Computed values

| Compound | Symmetry | System | Theory | Remark | Result | lab value |
|---|---|---|---|---|---|---|
| HfSSe | P3m1 | +1.5% uniaxial strain along [0001] | PBE+D3(BJ) | - | mean strain normal to the load axis -0.071 % | - |
| MoTi | R-3m | at 3 GPa | revTPSS | - | calculated VBM–CBM gap 0.00 eV | - |
| CuCo | Pmm2 | - | GGA-PBEsol | - | near-Fermi-level density of states (DOS, window half-width ≈ 0.2 eV) 1.080 states/eV per atom; spin polarization near EF -68.68 %; largest on-site spin moment 1.537 Bohr magnetons | - |
| cubic TiO2 | Fm-3m | - | PET-OMat-S (machine-learned potential) | without LO-TO splitting | highest optical phonon frequency at Γ 549 1/cm | TiO2 (rutile, P42/mnm): highest zone-centre phonon = 826 cm⁻¹ (single crystal, B2g mode) |
| Ta2NbC3 | I4/mmm | +1.5% shear strain between [100] and [001] | GGA-PBEsol | - | near-Fermi-level density of states (DOS, window half-width ≈ 0.2 eV) 0.278 states/eV per atom; E_strain 1.468 meV per atom; shear component of the stress tensor 2.837 GPa | - |
| Cu4Ni2Pt | R3m | +2% uniaxial strain along [0001] | PET-OMat-S (machine-learned potential) | - | volume per atom 12.3 Å³ per atom | - |
| SiTe2 | P-3m1 | - | vdW-DF-C09 | without LO-TO splitting | highest optical phonon frequency at Γ 301 1/cm | - |
| beta-LaSc3B4O12 | R32 | - | r2SCAN+rVV10 | - | calculated VBM–CBM gap 5.03 eV | - |
| BiCs3SbBr9 | P3m1 | +3.38% shear strain between [11-20] and [1-100] | AM05 | - | average electron effective mass 0.37 m_e | - |
| Fe2SbTe | P-6m2 | - | LDA | - | magnetic moment per atom 0.58 μ_B/atom | - |
| Mg3Sc | Pm-3m | - | GGA-PBE | - | ρ 2.134 g cm⁻³; average nearest-neighbor distance 3.189 angstrom; cell parameter a 4.510 angstrom; average Mg-site bond length (12 nearest neighbors) 3.189 angstrom | - |
| Co7Ru | P4/mmm | - | GGA-PBEsol | - | ρ 9.925 g cm⁻³; average nearest-neighbor distance 2.456 angstrom; cell parameter a 3.512 angstrom; unit cell dimension c 6.968 angstrom; average Ru-site bond length (12 nearest neighbors) 2.494 angstrom | - |
| ZrTiO4 | Pmn21 | -1% biaxial strain in the (001) plane | rigid-ion Morse (force field) | - | volume per atom 11.5 Å³ per atom | - |
| AgHf2 | I4/mmm | -1.5% biaxial strain in the (001) plane | AM05 | - | near-Fermi-level density of states (DOS, window half-width ≈ 0.2 eV) 0.446 states/eV per atom; average vF 4.750 10⁵ m/s; E_strain 4.121 meV per atom; average in-plane stress (tensile positive) -2.195 GPa | - |
| Si-XII | - | +1% biaxial strain in the (0001) plane | GGA-PBEsol | - | cell parameter a 9.462 angstrom; unit cell dimension c 5.572 angstrom; ρ 2.591 g cm⁻³; average nearest-neighbor distance 2.367 angstrom; shortest center-to-vertex distance in the Si coordination polyhedron 2.364 angstrom; distance from Si to its farthest first-shell neighbor 2.423 angstrom | unstrained Si (Fd-3m): density = 2.33 g/cm³ (bulk) |
| Sn4Cu2AuCo | P3m1 | -1% uniaxial strain along [11-20] | GGA-PBE | - | mean strain normal to the load axis 0.347 % | - |